Calculated properties

According to r2SCAN, Ba1 Fe3 In1 O7 (P312) has a volume per atom of 14.0 Å³/atom.
At the HSEsol level, Cl6 K2 Na1 Rh1 (P-3m1) shows a volume per atom of 27.3 Å³/atom.